DFT results

Calculations on near-interface V_O for SiO₂ on the polar c-plane faces of 4H-SiC (3.5 Å into the amorphous SiO2 from interface 1, the Si face, (0001), of 4H-SiC against SiO2, total charge 0, reaction: Si-Si + a free H atom → Si• + H-Si, or a bridge of H) with RPBE (remark: one path at one site in one model; the start is hardly a minimum; the reactants have a lower arrangement; the products have a lower arrangement; not checked against measurements) yield a reaction energy (final less initial state) of -1.87 eV.

Calculations on a regular O atom near the interface of HfO2 on Si(001) (0.0 Å into the Si from interface 1, the upper (001) face of Si against HfO2, total charge +1, reaction: H in a bond of the channel → H on the interface's O) with HISS (remark: one path at one site in one model; an end point may not be fully relaxed; the path dips below its start; the products have a lower arrangement; not checked against measurements) yield a reaction energy (final less initial state) of 0.94 eV.

Calculations on dangling bond on a silicon atom with two Si and one O nearest neighbors, in the vicinity of the Al₂O₃/Si(001) interface (0.6 Å into the Si from interface 1, the upper (001) face of Si against Al2O3, total charge 0, reaction: among the atoms of Si-H + HCl, a step that breaks Si-H and O-H and forms Si-Cl, Al-O and H-H) with r²SCAN (remark: one path at one site in one model; the products have a lower arrangement; not checked against measurements) yield a reaction energy (final less initial state) of 0.44 eV.

Calculations on a Ge dangling bond back-bonded to three Ge atoms near the GeO₂/Ge(001) interface (1.5 Å into the Ge from interface 2, total charge 0, reaction: Ge• + H2O → Ge-OH + H) with r²SCAN (remark: one path at one site in one model; the end is hardly a minimum; not checked against measurements) yield a reaction energy (final less initial state) of 1.62 eV.

Calculations on regular Si-O bonding site near the all-amorphous interface of Al₂O₃ on SiO₂ (0.4 Å into the amorphous Al2O3 from interface 1, total charge 0, reaction: among the atoms of Si-O + a free H atom, a step that breaks Al-O, Al-O and Al-O and forms Al-O and O-H) with r²SCAN (remark: one path at one site in one model; not checked against measurements) yield a reaction energy (final less initial state) of 1.22 eV.

Calculations on an O vacancy near the interface of La-doped HfO2/SiO2 on Si(001) (1.8 Å into the amorphous HfO2 from interface 2, the first interface of SiO2 with HfO2, total charge 0, reaction: among the atoms of the O vacancy + H2, a step that breaks La-H, Hf-H and Hf-H and forms La-H, Hf-H and Hf-H) with r2SCAN+rVV10 (remark: one path at one site in one model; not checked against measurements) yield a reaction energy (final less initial state) of 0.00 eV.